DFT results

Formula	Space group	Case	Theory	ΔEf [eV]
ZrTi2VN4	F222	neutral vacant vanadium site (Va_V), 32-atom cell, from the pure elements	r2SCAN	1.59
Ga4Al2AsSb5	P1	neutral antimony-on-aluminum antisite (SbAl) (site 2 of 2), 36-atom cell, from the pure elements	r2SCAN	2.19